Calculated properties

Task: estimate the harmonic transition-state theory on rev-vdW-DF2 result for the reaction RuO(CH2CHCHCH2)* → RuO* + CH2CHCHCH2* on Ru(10-15) (remark: this method missed its lab check on barriers; a bond is so stretched that an adsorbate may be little more than its pieces; the path may not begin at the reactant's pose; no saddle, as the path falls straight to the products).
Answer: log10 of the forward rate constant in s⁻¹ (200 °C) 10.5, log10 of the forward rate constant in s⁻¹ (300 °C) 10.8 and log10 of the forward rate constant in s⁻¹ (400 °C) 11.0